Calculations on α-Ga$_2$O$_3$ (R-3c) with a 3.12% Ti fraction on the Ga sublattice (1.3×10²¹ cm⁻³) (neutral dopants repeated periodically, r2SCAN lattice constants of the undoped host, site symmetry 1, SOC neglected) with TASK on r²SCAN geometries (remark: not checked against measurements; another form is close in energy, and other methods may prefer it) yield a mean energy of the 2nd-lowest spin-minority Ti d-like level in the CB above the VB edge of 7.16 eV, a bottom of the second-lowest minority-channel Ti d state in the conduction band, referenced to the valence band top of 7.09 eV, an E$_{max}$ of the second-lowest minority-spin Ti d level in the CB, referenced to the valence band maximum of 7.20 eV, an occupation of the second-lowest resonant Ti d level in the conduction band, spin-minority channel of 0.0 % and a titanium fraction of the second-lowest minority-spin Ti d-derived level in the conduction band of 76 %.